Computed values

We ran TASK on orthorhombic TlO₄Cl (001) (7.5 Å film) and found that its ionization energy is 7.81 eV.
When FeZr₃Hf₃Se₂ in P31m is calculated with HSEsol, the electronic density of states near the Fermi level (within about 0.4 eV) is 0.448 states/eV per atom.
We ran MACE-MPA-0 (machine-learned potential) on Ta2Mo in P4/mmm and found that its incompressibility is 247 GPa.
We ran HISS on InPdBa (101̄0) in P6̄2m (13.4 Å film) and found that its calculated VBM–CBM gap is 0.00 eV.
When HgCu₂SiS₃Se (010) in Cm (7.8 Å film) is calculated with r2SCAN+D3(BJ), the calculated VBM–CBM gap is 1.44 eV.
We ran GGA-PBEsol on AlYMg (101̄0) in P6₃/mmc (4.4 Å film) and found that its WF is 3.14 eV.
We ran HSE on a neutral Y-on-Mg antisite in MgLa2YO in P4/mmm (40-atom cell, from the pure elements) (remark: doubtful: it includes the strain energy of another functional's geometry) and found that its E_form is 0.49 eV.
We ran rVV10 on ZrS2I2 in C2/m (remark: without LO-TO splitting) and found that its highest phonon wavenumber at q = 0 (without LO–TO splitting) is 509 cm^-1.
When Ag₂CuO in C2/m is calculated with GGA-PBEsol, the polycrystalline P-wave velocity is 4.337 km s⁻¹, the polycrystalline transverse sound velocity is 1.926 km s⁻¹ and the θ_D^el is 272.9 K.
We ran r2SCAN+rVV10 on nickel incorporated on the aluminum sublattice in pseudobrookite-type TiAl₂O₅ (1 in 12) and found that its total magnetic moment per cell is 3 μ_B and its largest single-site spin moment (m_max) is 2.007 μ_B.
We ran SCAN+rVV10 on MoNaF₆ (001) in Fm3̄m (8.3 Å film) and found that its conduction band minimum below the vacuum level is 5.59 eV.
When the (11-20) surface of Co2Pd2Ni in R3m (6.5 Å film) is calculated with PET-OMat-S (machine-learned potential), the E_surf is 1.74 J m-2.
When platinum incorporated on the nickel sublattice (next to 10 Ni and 2 Rh) in Ni₇Rh in Fm3̄m (1 in 28) is calculated with GGA-PBEsol, the electronic density of states near the Fermi level (within about 0.4 eV) is 1.522 states/eV per atom, the electron spin polarization in an energy window around E_F is -51.32 %, the total magnetic moment per cell is 20.84 μ_B and the largest single-site spin moment (m_max) is 0.804 μ_B.
We ran GGA-PBEsol on a (10-10) film of Ca2YGa6 (about 13 Å thick ({11-20} on the underlying hexagonal axes), with Sc for the outermost Ca) and found that its calculated VBM–CBM gap is 0.00 eV.
We ran HSE06+D3 on a sheet of NbS3-I in P-1 (1 layer) and found that its ionization energy is 5.43 eV.
We ran HSE on Pt substituting for Al (site 2 of 2) in D022 TiAl3 in I4/mmm (1 in 27) and found that its ΔE_sub is -0.93 eV.